Formula, Case, Functional, Remark, Result
"thermal, non-plasma ALD of nickel films on Ni(111) from the amidinate Ni(Me-amd)2, NH3 and H2 in sequence", "doses: 10 Pa for 2 s then 100 Pa for 10 s then 100 Pa for 10 s, with 5 s purges, Me-amd: N,N'-dimethylacetamidinate", a mean-field microkinetic model on RPBE//rev-vdW-DF2 (worse than guessing on published processes), "this model missed its lab check; the model has no sink for the precursor's carbon, so any that stays limits growth; no growth of Ni; that may be false, as this functional puts deposition too far uphill", net Ni loading per cycle at T = 100 °C 0.00 atoms/nm²; net Ni loading per cycle at T = 200 °C 0.00 atoms/nm²; net Ni loading per cycle at T = 300 °C 0.00 atoms/nm²; net Ni loading per cycle at T = 400 °C 0.00 atoms/nm²
"two-step thermal ALD of Ni2Si (NiCp(NO) pulse, then Si3H8 pulse) on Ni-terminated δ-Ni2Si(100) in the b < a < c axis setting", "doses: 10 Pa for 2 s then 100 Pa for 10 s, with 5 s purges", a mean-field microkinetic model on optB88-vdW//rev-vdW-DF2 (worse than guessing on published processes), "this model missed its lab check; the precursor already loosens a ligand as it lands; the model has no sink for the precursor's carbon, so any that stays limits growth; saturation is unsure, as dense layers rebuild the surface; no growth of Ni2Si; that may be false, as this functional puts deposition too far uphill", net Ni loading per cycle at T = 200 °C 0.00 atoms/nm²; net Si loading per cycle at T = 200 °C 0.00 atoms/nm²